{"formula": "CaCrO3", "sg": "Pnma", "xc": "HSE06", "net magnetization [μ_B/atom]": 0.00}
{"formula": "δ-YH2", "sg": "Fm-3m", "xc": "r2SCAN", "net magnetization [μ_B/atom]": 0.00}
{"formula": "CoScTe", "sg": "F-43m", "xc": "r2SCAN", "net magnetization [μ_B/atom]": 0.00}
{"formula": "Cs2PaSe3", "sg": "Cmcm", "xc": "r2SCAN", "remark": "the magnetic order is undecided", "net magnetization [μ_B/atom]": 0.00}
{"formula": "BiFeO4", "sg": "I41md", "xc": "r²SCAN+U", "net magnetization [μ_B/atom]": 0.00}
{"formula": "Hf3TiN2", "sg": "Amm2", "xc": "r2SCAN", "net magnetization [μ_B/atom]": 0.00}
{"formula": "Ba2GeS4", "sg": "Pnma", "xc": "r²SCAN+rVV10", "net magnetization [μ_B/atom]": 0.00}
{"formula": "Li4Sn3O8", "sg": "R-3m", "xc": "r2SCAN", "net magnetization [μ_B/atom]": 0.00}
{"formula": "La5Ti2O12", "sg": "C2/m", "xc": "r2SCAN", "remark": "the magnetic order is undecided", "net magnetization [μ_B/atom]": 0.05}
{"formula": "B6As", "sg": "R-3m", "xc": "r2SCAN", "net magnetization [μ_B/atom]": 0.00}
{"formula": "SrCaH4", "sg": "P21/m", "xc": "r2SCAN", "net magnetization [μ_B/atom]": 0.00}
{"formula": "Ca8As5Br", "sg": "I-4", "xc": "r²SCAN+rVV10", "net magnetization [μ_B/atom]": 0.00}